Simulation summary

MoBr2 adsorbed on Si-terminated hexagonal MoSi2(10-11) was studied in RPBE//rev-vdW-DF2 (remark: the same calculation in rev-vdW-DF2 missed its lab check; some starts fell apart, so it may be short-lived), where its energy of formation from Mo(s), HBr(g) and H$_2$(g) equals -1.61 eV.
SiMe3Cl adsorbed on β-Si3N4(0001) with 6.0 NH2 and 6.0 NH per nm² (coverage 0.67 per nm², intact) was studied in r2SCAN+rVV10, where its Bader net charge on the adsorbed molecule or its fragments equals 0.00 e and its adsorption-induced vacuum level shift equals -0.11 eV.
a regular In-O bond near the interface of amorphous SiO2 on amorphous InGaZnO4 (model 2) (0.4 Å into the amorphous SiO2 from interface 1, total charge 0, reaction: In-O + H2O → In-OH + H-O) was studied in HISS + transition-state theory with a kT/h prefactor (remark: one path at one site in one model; the bonds that change differ from those named; an end point may not be fully relaxed; may include a change elsewhere in the stack; not checked against measurements), where its base-10 logarithm of the reverse rate constant (s⁻¹) including zero-point energy at 125 °C equals 9.8 and its base-10 logarithm of the reverse rate constant (s⁻¹) including zero-point energy at 400 °C equals 11.3.
the bond scission of adsorbed CH$_3$CH$_2$OH that gives CH$_3$CH$_2$O* and H* on molybdenum (110) was studied in rev-vdW-DF2, where its oxygen-hydrogen distance in the activated complex (bond being broken) equals 1.19 Å, its modulus of the imaginary harmonic frequency of the transition structure on a rigid slab equals 1117 cm^-1, its q$_{Bader}$(ads) at the TS equals -0.36 e and its zero-point energy correction to the forward activation energy equals -0.17 eV.
Within DFT (r2SCAN), the N$_2$ interstitial in amorphous Ga$_2$O$_3$ (mean over sites beside voids, Fermi level at the conduction band minimum, against N2 gas) (remark: a learned potential made the glass; not checked against measurements; without dispersion) is found to have an energy of formation for charge state 0 of 0.80 eV.
Within r2SCAN on r2SCAN+rVV10 geometries, a Mo atom (in ClMoO2; bonded to 2 O and Cl, and to Al of the surface) of the adsorbed product of the step MoO2Cl2 → MoO2Cl* + Cl* on uncovered (111) face of aluminum (coverage 0.91 per nm²) (remark: not fully relaxed in its magnetic state; the product may have lower forms) is found to have a Bader charge on Mo in the ground state of 0.77 e, a QTAIM charge of Mo in the presence of the core hole, including the hole's charge of 0.46 e and a gain in QTAIM electron population of the adsorbate due to the core hole (exaggerates the charge transfer) of 1.09.
Within ωB97M-V//ωB97X-D3(BJ), gaseous GeMeI3 (name: triiodo(methyl)germane) (remark: not checked against measurements; probably a little low, as the bonds to iodine come out too short) is found to have a vertical electron affinity (VEA) of 0.87 eV and a vertical electron detachment energy of the anion of 2.82 eV.
Within DFT (r2SCAN), polar orthorhombic (Pca21) ZrO2 with Mo on 12.5% of the cation sites and compensating vacancies on 6.25% of the cation sites (stress-free, one quasi-random Zr26Mo4O64 cell, uniform polarization reversal with oxygen crossing the cation planes, through Pbcm) (remark: not checked against measurements) is found to have a transition-state energy for polarization switching, relative to the initial polar state of 151.5 meV per formula unit, an energy difference between the reversed and initial states at fixed dopant positions of -10.5 meV per formula unit and a spontaneous polarization P$_s$ (half the switched charge along c) of 84.0 μC cm⁻².
an antipolar Pbca HfO$_2$ (001) slab in vacuum (6 cation layers) (indexed on a 10.0 × 5.2 × 5.0 Å cell, with 2 H2O taken up on each face per 52 Å² cell) was studied in one-shot HSE06 on r2SCAN+rVV10 orbitals and geometries (remark: not checked against measurements; sensitive to the arrangement of H; the k-mesh can miss a band edge), where its surface ionization potential on the side where the vacuum level lies higher equals 7.90 eV, its surface ionization potential on the side where the vacuum level lies lower equals 7.51 eV, its E$_{EA}$ on the high-vacuum-level side of the film equals 2.07 eV, its electron affinity of the surface with the lower vacuum level equals 1.67 eV and its computed band gap (counting any surface states) equals 5.83 eV.
Within B2GP-PLYP-D3(BJ)//ωB97X-D3(BJ), the gas-phase dissociative electron attachment e⁻ + ScH2 → ScH + H⁻ (remark: not checked against measurements; a ground state's spin is unsure) is found to have a 0 K thermochemical threshold energy of 2.21 eV.
Within HSE06-D3(BJ)//r2SCAN+rVV10, a neutral Sn atom on Si's site in clean Si(111)-2×2 with adatoms (1.54 nm² cell) (remark: r2SCAN+rVV10 missed its lab check) is found to have a segregation energy from the sixth atomic layer to an adatom's place (negative if favourable) of -1.08 eV, a segregation energy from the sixth atomic layer to the top atomic layer (a site that bears an adatom) (negative if favourable) of -0.61 eV, a segregation energy from the sixth atomic layer to the top atomic layer (a threefold site) (negative if favourable) of -0.60 eV, a ΔE$_{seg}$(L6→L2), negative for favourable segregation of -0.38 eV and an E(layer 3) − E(layer 6) of -0.18 eV.
The hydrogen-hydrogen pair ($\mathrm{H_{i}}$–$\mathrm{H_{i}}$) in hafnon (HfSiO$_4$) (in its lowest form at each charge) was studied in hybrid DFT (HSE06) (remark: not checked against measurements), where its Fermi level above E$_V$ at which the stable charge state changes between 0 and -2, for a hydrostatic volume change of -1.5% equals 5.537 eV, its Fermi level above E$_V$ at which the stable charge state changes between 0 and -2, for a hydrostatic volume change of +1.5% equals 5.510 eV, its ε(0/-2) − E$_{VBM}$ at -2% biaxial (001) strain equals 5.374 eV, its ε(0/-2) − E$_{VBM}$ at +2% biaxial (001) strain equals 5.660 eV, its thermodynamic transition level (0/-2) relative to the valence band maximum, uniaxial stress along [100] giving -1% strain, energetically preferred orientation equals 5.490 eV and its thermodynamic transition level (0/-2) relative to the valence band maximum, uniaxial stress along [100] giving +1% strain, energetically preferred orientation equals 5.561 eV.
Within HSE06 on r2SCAN geometries, an O atom (bonded to 3 In and 1 Zn; 3.69 Å from the defect) at an O vacancy (charge 0; the missing O was bonded to 2 In and 1 Zn; nearest metals Zn at 1.7 Å, In at 1.7 Å, In at 2.1 Å, In at 3.2 Å and In at 3.4 Å) in amorphous In-Zn oxide (In:Zn = 1:1) (remark: such values missed their lab check; a learned potential made the glass; the sign means little, as η is near 1) is found to have a C_Q(¹⁷O) of 1.98 MHz.
Titanium in an interstitial position in hexagonal GaN (charge +1, spin 3/2, about C3v symmetry, nucleus: Ga with 4 N at 1.92 to 1.95 Å, 4.08 Å from the atom with the most spin, mean of 3 alike) was studied in hybrid DFT (HSE06) (remark: the ground state is unsure; the isotropic part lacks core polarization), where its A$_{iso}$(⁶⁹Ga) equals -8.40 MHz and its b(⁶⁹Ga) (axial hf term, A∥ = a + 2b) equals -0.59 MHz.
Within PBEsol on r2SCAN geometries, an extra Al atom in amorphous Y2O3 (charge +1, Fermi level at mid-gap, mean over cells' lowest sites) (remark: not checked against measurements; a learned potential made the glass; charge or spin leaves the guest in some cells; the glass settled further in some cells) is found to have a formation energy with μ_Al = E(bulk Al) of -0.96 eV and a solution energy relative to a free Al atom of -4.77 eV.
Within r2SCAN+rVV10, polar orthorhombic (Pca21) HfO2 with Y on 12.5% of the cation sites and compensating vacancies on 3.12% of the O sites, with the dopants filling adjacent cation planes in turn, normal to the polar phase's a axis (stress-free, Hf28Y4O62 cell, single domain, axis 1 the long one and 3 along the polarization as counted from fluorite) (remark: not checked against measurements) is found to have an elastic stiffness constant C$_{11}$ of 376 GPa, an elastic stiffness constant C$_{22}$ of 395 GPa, an elastic stiffness constant C$_{33}$ of 388 GPa, an elastic stiffness constant C$_{23}$ of 132 GPa, an elastic stiffness constant C$_{13}$ of 122 GPa and an elastic stiffness constant C$_{12}$ of 153 GPa.